{"formula": "Tl3CuI4", "sg": "I-43m", "xc": "the learned potential PET-MAD", "height above the crystal of the lowest other structure found, as a learned potential alone relaxes both [meV per atom]": -8}
{"formula": "Tl4CuI5", "sg": "I4/m", "xc": "the learned potential PET-MAD", "height above the crystal of the lowest other structure found, as a learned potential alone relaxes both [meV per atom]": -70}